Calculated properties

Within DD-r2SCAN, a pair made of a substitutional Si atom and a substitutional Mg atom in cubic diamond (C) (energetically preferred configuration in each charge state) is found to have a V_rel (q = 0) of 15.1 Å³, a slope of the defect formation energy versus biaxial strain in the (001) plane (tensile positive) for charge state 0 of -788 meV/%, a dE_f/dε for uniaxial stress ∥ [110] (ε > 0 in tension, q = 0, min. over orientations) of -561 meV/% and a rate of change of the formation energy with uniaxial-stress tensile strain along [110], q = 0, highest value over orientations of -220 meV/%.
Within rev-vdW-DF2, an ordered monolayer of the phosphonic acid C18H39O3P (R-PO(OH)2 → RPO3H* + ½ H2, R = octadecyl) on bare WC(0001), ending in W (3.9 molecules per nm², 2 per cell) (remark: this kind of calculation missed its lab check) is found to have a z_max(molecules) − z_max(uncoated surface), excluding H atoms of 19.0 Å.
Within DFT-HSE06, substitutional Ni on the Al site in wurtzite AlN (charge -2, spin 1/2, about Cs symmetry, nucleus: Al with 4 N at 1.82 to 1.93 Å, 3.05 Å from the atom with the most spin) (remark: the isotropic part lacks core polarization) is found to have an a_iso(²⁷Al) of -2.54 MHz and a ²⁷Al anisotropic hyperfine constant b (A∥ = a + 2b) of 0.81 MHz.
Within r2SCAN with HSE06 band edges, substitutional Bi on the Mg site in MgSe4Zn3 (P-43m, No. 215) (chemically ordered alloy) (remark: a further charge may be stable) is found to have a highest thermodynamically stable charge state of 1 e and a lower limit of the stable charge states of 0.00 e.
Mo on Ti's site in rutile TiO2 (P42/mnm) (charge -1, spin 3/2, about D2h symmetry, nucleus: Ti with 6 O at 1.92 to 2.00 Å, 3.56 Å from the atom with the most spin, mean of 4 alike) was studied in DD-PBE0 on HSE06 geometries (remark: hardly checked against measurements for such a metal; much of the isotropic part may be the PAW potential's error; the orbital term is left out, and may be large), where its ⁴⁷Ti Fermi contact term a_iso equals -0.52 MHz.
The reaction Hf(THF)* + THF(g) → Hf(THF)2* at a top Hf atom (originally bonded to 6 F) on (100) HfF4 (1.52 nm² slab cell) was studied in r2SCAN+rVV10 (remark: not checked against measurements), where its reaction energy of ligand uptake equals -1.07 eV.
A Ga atom (bonded to 5 O at 1.83 to 2.23 Å) in amorphous In-Ga oxide (In:Ga = 2:1) (defect-free, quenched sample 8) was studied in DFT-r2SCAN (remark: such values missed their lab check; a learned potential made the glass), where its ⁷¹Ga QCC (C_Q) equals 21.4 MHz and its quadrupolar asymmetry parameter ηQ equals 0.21.
An O atom (neighbours Ga at 1.79 Å (which has 3 O), Zn at 1.93 Å (4 O), Zn at 2.08 Å (3 O); 2.2 Å from the defect) at an O vacancy holding one H (charge 0; as H on metal; the missing O was bonded to 2 Ga and 2 Zn; nearest metals Zn at 1.7 Å, Zn at 2.0 Å, Ga at 2.2 Å, Ga at 2.4 Å and Zn at 3.4 Å) in amorphous-phase InGaZnO4 was studied in DFT-r2SCAN (remark: not checked against measurements; a learned potential made the glass; this form is never the stable one in HSE06), where its ¹⁷O Fermi contact term equals -37.5 MHz, its ¹⁷O hyperfine tensor eigenvalue closest to zero equals -21.5 MHz, its ¹⁷O hyperfine coupling Ayy (intermediate-magnitude principal value) equals -22.4 MHz and its largest-magnitude ¹⁷O A-tensor principal component equals -68.5 MHz.
Within r2SCAN on HSE06 geometries, a pair made of substitutional Zr on the Al site and substitutional Ga on the Al site in α-Al2O3 (charge 0, spin 1/2, about C1 symmetry, nucleus: O with 3 Al at 1.82 to 1.94 Å and 1 Zr at 2.09 Å, 2.09 Å from the atom with the most spin) (remark: this charge is never the stable one; in a test radical the isotropic part was over 25% off the all-electron value) is found to have an isotropic ¹⁷O hyperfine constant A_iso of -4.77 MHz and an anisotropic ¹⁷O hyperfine coupling constant b (A∥ = a + 2b) of -5.21 MHz.
A surface In atom (bonded to 5 O, and to O of the adsorbate; 0.9 Å below the adsorbate-free surface's top heavy atom) beside intact adsorbed iPrOH on clean (111) facet of bixbyite-structured In2O3 (areal coverage of 0.56 per square nanometer) was studied in PBEsol ΔSCF on r2SCAN+rVV10 geometries (remark: its calibration, in a metal, may not carry over), where its In 3d5/2 BE (vs. E_vac of the adsorbate-free surface, one-point calibration to experiment) equals 449.25 eV.
The reaction Zr(acac)3* + F* → Zr vacancy + ZrF(acac)3(g) at a top Zr atom (originally bonded to 6 F) on amorphous form of ZrF4 (1.39 nm² slab cell) was studied in r2SCAN+rVV10 (remark: not checked against measurements; a state may be metastable; crowded by its periodic images; one site of one small amorphous model), where its energy change on desorption of the etch product equals 3.25 eV.
Si on As's site next to a vacancy of As in zinc-blende GaAs (F-43m) (net spin 1 μB at charge -1 and 0 μB at charge -2, in a metastable form at charge -1) was studied in DD-r2SCAN (remark: one charge is never the lowest (negative U); the pair isn't bound at some charges; such values missed their lab check), where its Franck–Condon shift dFC in charge state -1, from the geometry of charge state -2 equals 0.54 eV and its Franck–Condon shift dFC in charge state -2, from the geometry of charge state -1 equals 0.49 eV.
the bimolecular gas-phase insertion step GeH2 + RhH(CO)4 → Rh(GeH3)(CO)4 was studied in ωB97M-V//ωB97X-D3(BJ) (remark: this method missed its lab check on transition metals' reaction enthalpies), where its ΔH_rxn at 298 K equals -201.0 kJ mol⁻¹, its reaction Gibbs energy ΔrG at 100 °C and 1 bar equals -140.2 kJ mol⁻¹, its reaction Gibbs energy ΔrG at 200 °C and 1 bar equals -123.2 kJ mol⁻¹, its reaction Gibbs energy ΔrG at 300 °C and 1 bar equals -106.2 kJ mol⁻¹ and its reaction Gibbs energy ΔrG at 400 °C and 1 bar equals -89.2 kJ mol⁻¹.
an extra Co atom in amorphous AlN (charge +2, mean over cells' lowest sites) was studied in DFT-r2SCAN (remark: a learned potential made the glass), where its Bader partial charge of cobalt equals 0.74 e and its spin moment of the whole cell (N↑ − N↓) equals 2.3 μB.
An O atom (bonded to 4 Zn; 3.81 Å from the defect) at an O vacancy with one H 2.3 Å away (charge -1; as H on metal; the missing O was bonded to 2 Ga and 1 Zn; the metals nearest to the vacant site are Ga at 1.6 Å, Ga at 1.8 Å, Zn at 2.5 Å, Zn at 2.9 Å and Zn at 3.3 Å) in amorphous Ga-Zn-O with Ga:Zn = 1:5 was studied in DFT-r2SCAN (remark: such values missed their lab check; a learned potential made the glass; metals trap two of the electrons, and in HSE06 such forms are almost never as stable as charge +1), where its ¹⁷O C_Q equals -1.67 MHz and its quadrupolar asymmetry parameter ηQ equals 0.63.
Substitutional Re on the Y site in Al3N4Y (Cm, No. 8) (chemically ordered alloy) was studied in G₀W₀@r2SCAN + r2SCAN relaxation energies (remark: spin-orbit coupling matters here, and is left out; less sure for a partly filled d or f shell; a charge may not be stable; an unsure finite-size correction; the carriers may be the host's own; the host's gap may be too narrow; not converged with the cell's size; not checked against measurements), where its (3+/4+) level relative to the valence band maximum equals 0.20 eV.